DFT results

Au1 Sr1 Y1 (space group P4/nmm)
functional: DFT (r2SCAN)
interband ε2 (3 eV): 6.5
interband ε2 (5 eV): 5.4

Ce1 In2 Ru1 (space group Cmcm)
functional: DFT (r2SCAN)
interband ε2 (0.5 eV): 37
interband ε2 (0.75 eV): 26
interband ε2 (1 eV): 29
interband ε2 (1.25 eV): 25
interband ε2 (1.5 eV): 25
interband ε2 (2 eV): 22

Al1 Au2 Zr3 (space group P4/mmm)
functional: DFT (r2SCAN)
interband ε2 (0.5 eV): 67
interband ε2 (0.75 eV): 39
interband ε2 (1 eV): 33
interband ε2 (1.25 eV): 29
interband ε2 (1.5 eV): 22
interband ε2 (2 eV): 17

ZrCu3 (space group Pmmn)
functional: DFT (r2SCAN)
interband ε2 (0.5 eV): 52
interband ε2 (0.75 eV): 36
interband ε2 (1 eV): 27
interband ε2 (1.25 eV): 22
interband ε2 (1.5 eV): 17
interband ε2 (2 eV): 17

Hg1 Se1 Sn1 (space group Cmcm)
functional: r2SCAN+rVV10
interband ε2 (3 eV): 23
interband ε2 (5 eV): 6.4

Mg15 Sr2 Zn2 (space group R3̄m)
functional: DFT (r2SCAN)
interband ε2 (0.5 eV): 120
interband ε2 (0.75 eV): 66
interband ε2 (1 eV): 53
interband ε2 (1.25 eV): 44
interband ε2 (1.5 eV): 33
interband ε2 (2 eV): 16

Ca2IrAuN (space group P4/mmm)
functional: DFT (r2SCAN)
interband ε2 (3 eV): 8.6
interband ε2 (5 eV): 3.9

Ir2 Si3 Ti3 (space group Cmcm)
functional: DFT (r2SCAN)
interband ε2 (0.5 eV): 43
interband ε2 (0.75 eV): 29
interband ε2 (1 eV): 21
interband ε2 (1.25 eV): 24
interband ε2 (1.5 eV): 26
interband ε2 (2 eV): 23